Computed values

the reaction Hf(MeCp)(NH3)* → Hf(MeCp)* + NH3* on Hf/N-terminated HfN(100) by optB88-vdW//rev-vdW-DF2 (remark: this method puts whole depositions too far uphill) => reaction energy with each species adsorbed separately -0.31 eV